First-principles data

AlN (aluminum nitride) [P6₃mc], ordered alloy with Ga substituting for 1 of 4 Al atoms, B4 parent lattice, cell formula Al₃GaN₄, cell symmetry P3m1, total charge 0, complete (0001) planes of Ga, [0001] tensile test under uniaxial stress conditions
functional: DFT-r2SCAN
transverse strain (perpendicular to the load and to [2-1-10], at 15% tensile strain): -1.2 %
transverse strain (perpendicular to the load and to [2-1-10], at 16.2% tensile strain): -1.2 %
transverse strain (perpendicular to the load and to [2-1-10], at 17.5% tensile strain): -1.1 %

TaN [P-6m2], WC-type structure, under a constant hydrostatic pressure of 8 GPa, in tension along [0001], other stresses relaxed, stress and strain counted from the hydrostatic state
functional: DFT-r2SCAN
remark: past the first instability in r2SCAN
transverse strain (along [2-1-10], at 32.5% tensile strain): -2.5 %
transverse strain (along [2-1-10], at 35% tensile strain): -2.6 %
transverse strain (along [2-1-10], at 37.5% tensile strain): -2.9 %

cubic Si [Fd3̄m], constant hydrostatic P = 8 GPa, tension ∥ [100], other σij relaxed, σ and ε referenced to the state under P alone
functional: DFT-r2SCAN
remark: past the first instability in r2SCAN
transverse strain (along [010], at 22.5% tensile strain): -5.4 %
transverse strain (along [010], at 23.8% tensile strain): -6.1 %
transverse strain (along [010], at 25% tensile strain): -6.7 %
transverse strain (along [010], at 26.2% tensile strain): -7.6 %
transverse strain (along [010], at 27.5% tensile strain): -8.5 %

Ge [Fd-3m], ordered alloy with Ti on 1 of 16 Ge sites, neutral Ge15Ti cell of symmetry F-43m, in tension along [111], other stresses relaxed
functional: DFT-r2SCAN
transverse strain (along [1-10], at 15% tensile strain): -2.5 %
transverse strain (along [1-10], at 17.5% tensile strain): -3.0 %
transverse strain (along [1-10], at 18.6% tensile strain): -3.2 %
transverse strain (along [1-10], at 20% tensile strain): -3.4 %

cubic InP (indium phosphide) [F4̄3m], stretched along [100], otherwise unconstrained
functional: DFT-r2SCAN
transverse strain (along [010], at 30% tensile strain): -6.5 %
transverse strain (along [010], at 32.5% tensile strain): -7.0 %
transverse strain (along [010], at 35% tensile strain): -7.6 %
transverse strain (along [010], at 37.5% tensile strain): -8.4 %
transverse strain (along [010], at 40% tensile strain): -9.8 %

cubic GaAs (gallium arsenide) [F4̄3m], constant hydrostatic P = 4 GPa, tension ∥ [111], other σij relaxed, σ and ε referenced to the state under P alone
functional: DFT-r2SCAN
transverse strain (perpendicular to the load and to [1-10], at 1% tensile strain): -0.2 %
transverse strain (perpendicular to the load and to [1-10], at 2.5% tensile strain): -0.5 %
transverse strain (perpendicular to the load and to [1-10], at 5% tensile strain): -0.9 %
transverse strain (perpendicular to the load and to [1-10], at 7.5% tensile strain): -1.3 %
transverse strain (perpendicular to the load and to [1-10], at 10% tensile strain): -1.6 %
transverse strain (perpendicular to the load and to [1-10], at 12.5% tensile strain): -1.8 %